- rhombohedral Ni₄MgO₈ [R3̄m, no. 166]: r²SCAN+U, quasi-harmonic to first order coefficient of linear thermal expansion (CLTE) in the a direction at 300 K calculated with r²SCAN+U 5.2 ×10⁻⁶ K⁻¹, b-axis thermal expansion coefficient at 300 K (r2SCAN+U) 5.2 ×10⁻⁶ K⁻¹, coefficient of linear thermal expansion (CLTE) in the c direction at 300 K from r2SCAN with a Hubbard U correction 9.8 ×10⁻⁶ K⁻¹